Calculated properties

## the reaction SiCl2I* → SiCl2* + I* on Si-terminated ZrSi2(021) (axes c < a < b)
rev-vdW-DF2 results
Si-I distance in the transition state (breaking bond): 3.17 Å
magnitude of the transition state's imaginary frequency (rigid slab): 29 cm-1
net Bader charge on the adsorbate in the transition state: -0.69 e
zero-point correction to the forward barrier: -0.02 eV

## aqueous [Cu(NH3)4(H2O)2]²⁺, octahedral, doublet
B3LYP-D4/C-PCM with no outer waters results
O-H bond length of the most positive H: 0.970 Å
zero-point energy: 524.1 kJ/mol
coordination number of Cu: 6

## Si-O bond breaking by F⁻(aq) in SiO₂ modeled as a Si(OH)₂F-OSi(OH)₃ cluster, with 3 extra explicit water molecules and 1 M etchant, via an associative route
LC-ωPBE-D3(BJ)/SMD//B3LYP-D4 results
remark: this method missed its lab check; the change with temperature is unreliable
log10 of the Eyring rate per bond in s⁻¹ (80 °C, 1 mol/L of etchant): 1.6

## hydroxylated monoclinic HfO2(001), with 7.6 bridging OH per nm², reaction O-H* + AlMe3 → O-AlMe2* + CH4 (first ligand exchange), 1.06 nm² cell
r2SCAN+rVV10 results
highest occupied level of the slab (before the step, relative to vacuum): -7.11 eV
lowest unoccupied level of the slab (before the step, relative to vacuum): -2.31 eV
highest occupied level of the slab (after the step, with any gaseous product gone, relative to vacuum): -6.12 eV
lowest unoccupied level of the slab (after the step, with any gaseous product gone, relative to vacuum): -2.95 eV

## o-Hf₀.₅Zr₀.₅O₂(100)/a-SiO₂ heterostructure, Zr atom (bonded to 6 O at 2.04 to 2.25 Å; 2.3 Å from the defect's centre; 1.0 Å into the orthorhombic Hf0.5Zr0.5O2 from the interface) at an O vacancy (charge -1; spin moment 1 μB; 0.3 Å into the orthorhombic Hf0.5Zr0.5O2 from the interface) in a stack
HSE06 ΔSCF results
remark: atoms' shifts narrowly missed their lab check; one small model of the interface; the alloy is an ordered stand-in; the mean of any spin-split line; includes a move of the unpaired electrons, which photoemission may not show
core-level Zr 3d binding-energy shift (relative to the same atom without the defect): -2.06 eV

## gaseous diethoxy(methyl)silane (SiHMe(OEt)2), C atom (bonded to 3 H and Si), isolated gas-phase molecule
PBEsol ΔSCF on r2SCAN+rVV10 geometries results
core-level C 1s binding energy (from the vacuum level, calibrated to one measured line): 290.08 eV
core-level C 1s binding-energy shift (relative to C bonded to 4 H in gaseous CH4): -0.76 eV

## Cu₂O(100) model of the Cu native oxide, with 5.6 bridging OH sites per nm², reaction Ru(acac)2(CO)2 → Ru(acac)2(CO)* + CO (Ru(acac)2(CO)2 = bis(acetylacetonato)dicarbonylruthenium), 1.43 nm² supercell
rev-vdW-DF2//r2SCAN+rVV10 results
remark: not checked against measurements
reaction energy (from the separated reactants to the adsorbed products): 0.38 eV
reaction energy (from the separated reactants to the separated products): 0.46 eV
desorption energy of the gaseous product: 0.08 eV

## amorphous HfAl2O5, one He atom, at one cell's lowest site, centred 2.28 Å from the nearest atom of the undisturbed glass, closest contact He to O 2.36 Å
rev-vdW-DF2 on r2SCAN+rVV10 geometries results
remark: not checked against measurements; a learned potential made the glass
solution energy (from the free gas, negative if bound): 0.34 eV

## antiparallel bilayer of SnSe2 on GaSe sliding from AbbA BaC to AbbA CbA stacking, stacking sequence read from the bottom up, capital letters denote anions, lattice-matched by strain
optB86b-vdW results
remark: not checked against measurements; sensitive to the choice of valence shells
interlayer binding energy (in AbbA CbA stacking): 19.84 meV/Å²
sliding barrier (out of AbbA CbA stacking): 21.43 meV per unit cell
sliding barrier per area (out of AbbA CbA stacking): 1.713 meV/Å²
sliding barrier (out of AbbA BaC stacking): 12.80 meV per unit cell
peak interlayer shear stress (out of AbbA CbA stacking): 365 MPa

## an O vacancy holding one H in amorphous InGaZnO4, mean over 3 sites with 1 In + 2 Ga + 1 Zn around the site, Fermi level at the conduction band minimum, against ½O2 and ½H2
HSE06 results
remark: a learned potential made the glass; not checked against measurements; some of its traps are shallow in r2SCAN, and may ionise in a larger cell
formation energy (charge -1): 5.16 eV

## gas-phase reaction Ru(MeCp)2 → Ru(cyclo[C(CH2)CHCHCHCH])(MeCp) + H
rev-vdW-DF2//PBE0-D3(BJ) results
remark: not checked against measurements
reaction enthalpy at 298 K: 371.9 kJ/mol

## hexagonal WC [P6̄m2, No. 187], free-standing 1.85 nm thick (0001) film, atomic layers: 13, termination: W on both faces
PBEsol on rescaled r2SCAN geometries results
remark: this method missed its lab check on elements' work functions
work function: 5.03 eV

## CH₂CNH_ads → CH₂CN_ads + H_ads on silicon-terminated CoSi₂(111)
harmonic transition-state theory on rev-vdW-DF2 results
remark: this method missed its lab check on barriers
log10 of the forward rate constant in s⁻¹ (200 °C): -0.6
log10 of the forward rate constant in s⁻¹ (300 °C): 1.7
log10 of the forward rate constant in s⁻¹ (400 °C): 3.4
log10 of the backward rate constant in s⁻¹ (300 °C, per site at unit coverages): 5.4
log10 of the reaction probability per collision from the gas (300 °C): 0.0

## an extra Cu atom in amorphous Si3N4, mean over cells' lowest sites
DD-PBE0 on r2SCAN geometries results
remark: not checked against measurements; a learned potential made the glass; the guest binds to a flaw of the glass in some cells; a charge between them is left out, as it didn't stay on the guest
transition level above valence band (+1/-1): 2.90 eV

## β-Ga₂O₃, V_{O}, charge +1, spin 1/2, on the O site with 3 Ga at a mean 1.91 Å, about Cs symmetry, nucleus: O with 4 Ga at 1.87 to 2.07 Å, 1.87 Å from the atom with the most spin
PBEsol on HSE06 geometries results
remark: this charge is never the stable one
isotropic ¹⁷O hyperfine coupling a: -31.7 MHz
axial ¹⁷O hyperfine coupling b (A∥ = a + 2b): -5.40 MHz
quadrupole coupling eQVzz/h of ¹⁷O: -2.82 MHz
net spin on the atom (in its Voronoi cell): 0.035 electrons

## decomposition of surface-bound BHCl to surface-bound BCl and hydrogen adatom on Mo(110)
rev-vdW-DF2 results
remark: not checked against measurements
reaction energy (each species adsorbed separately): -0.12 eV